Calculated properties

compound; symmetry; theory; result
Tl2PbNiO6; C2; r2SCAN+U; "electric field gradient Vzz at Tl -27.5 ×10²¹ V/m²; asymmetry parameter of the electric field gradient at Tl 0.25; electric field gradient Vzz at Pb 13.9 ×10²¹ V/m²; asymmetry parameter of the electric field gradient at Pb 0.49; electric field gradient Vzz at Ni 8.17 ×10²¹ V/m²; asymmetry parameter of the electric field gradient at Ni 0.05"
HfTi2Ni3PdAs4; Pm; r²SCAN; "electric field gradient Vzz at Hf 11.9 ×10²¹ V/m²; asymmetry parameter of the electric field gradient at Hf 0.97; modulus of the hafnium nuclear quadrupole coupling e²Qq/h 969 MHz; position of the highest-frequency peak in the hafnium NQR spectrum 187 MHz"
Ba8BiP4; F-43m; r2SCAN+rVV10; "electric field gradient Vzz at Bi 0.00 ×10²¹ V/m²; electric field gradient Vzz at P -0.87 ×10²¹ V/m²; asymmetry parameter of the electric field gradient at P 0.00"
GaGeAsS; P3m1, trigonal; r2SCAN+rVV10; "electric field gradient Vzz at Ga -6.64 ×10²¹ V/m²; asymmetry parameter of the electric field gradient at Ga 0.00; modulus of the gallium nuclear quadrupole coupling e²Qq/h 27.5 MHz; position of the highest-frequency peak in the gallium NQR spectrum 13.7 MHz; electric field gradient Vzz at Ge -3.83 ×10²¹ V/m²; asymmetry parameter of the electric field gradient at Ge 0.00"
Cs₂RbAg₃Sb₂; R3̄m, rhombohedral; r2SCAN+rVV10; "electric field gradient Vzz at Cs 6.30 ×10²¹ V/m²; asymmetry parameter of the electric field gradient at Cs 0.00; modulus of the cesium nuclear quadrupole coupling e²Qq/h 0.522 MHz; position of the highest-frequency peak in the cesium NQR spectrum 0.112 MHz; electric field gradient Vzz at Rb -1.26 ×10²¹ V/m²; asymmetry parameter of the electric field gradient at Rb 0.00"
AgScTe₂; P4̄2₁m, tetragonal; r2SCAN+rVV10; "electric field gradient Vzz at Te -7.83 ×10²¹ V/m²; asymmetry parameter of the electric field gradient at Te 0.69"
YHfRu₂; P4/mmm, tetragonal; r²SCAN; "electric field gradient Vzz at Ru 1.04 ×10²¹ V/m²; asymmetry parameter of the electric field gradient at Ru 0.00; modulus of the ruthenium nuclear quadrupole coupling e²Qq/h 11.5 MHz; position of the highest-frequency peak in the ruthenium NQR spectrum 3.46 MHz"
NaTlSr₂Br₆; R3, rhombohedral; r2SCAN+rVV10; "electric field gradient Vzz at Na 0.088 ×10²¹ V/m²; asymmetry parameter of the electric field gradient at Na 0.00; modulus of the sodium nuclear quadrupole coupling e²Qq/h 0.221 MHz; position of the highest-frequency peak in the sodium NQR spectrum 0.111 MHz; electric field gradient Vzz at Tl 5.45 ×10²¹ V/m²; asymmetry parameter of the electric field gradient at Tl 0.00"
Sc₂MnGeC; P4/mmm, tetragonal; r²SCAN; "electric field gradient Vzz at Sc -10.3 ×10²¹ V/m²; asymmetry parameter of the electric field gradient at Sc 0.10; modulus of the scandium nuclear quadrupole coupling e²Qq/h 54.8 MHz; position of the highest-frequency peak in the scandium NQR spectrum 11.7 MHz; electric field gradient Vzz at Mn -16.0 ×10²¹ V/m²; asymmetry parameter of the electric field gradient at Mn 0.06"
Ca₂YAg₂Al₇; R3̄m, rhombohedral; r²SCAN; "electric field gradient Vzz at Ca -0.41 ×10²¹ V/m²; asymmetry parameter of the electric field gradient at Ca 0.00; modulus of the calcium nuclear quadrupole coupling e²Qq/h 0.403 MHz; position of the highest-frequency peak in the calcium NQR spectrum 0.086 MHz; electric field gradient Vzz at Y 3.65 ×10²¹ V/m²; asymmetry parameter of the electric field gradient at Y 0.00"
ScPd₃Sn₂; Cmmm, orthorhombic; r²SCAN; "electric field gradient Vzz at Sc 0.98 ×10²¹ V/m²; asymmetry parameter of the electric field gradient at Sc 0.33; modulus of the scandium nuclear quadrupole coupling e²Qq/h 5.23 MHz; position of the highest-frequency peak in the scandium NQR spectrum 1.11 MHz"
Na₂TiV₂S₆; C2/m, monoclinic; r²SCAN; "electric field gradient Vzz at Na -0.54 ×10²¹ V/m²; asymmetry parameter of the electric field gradient at Na 0.34; modulus of the sodium nuclear quadrupole coupling e²Qq/h 1.36 MHz; position of the highest-frequency peak in the sodium NQR spectrum 0.691 MHz; electric field gradient Vzz at Ti 2.55 ×10²¹ V/m²; asymmetry parameter of the electric field gradient at Ti 0.34"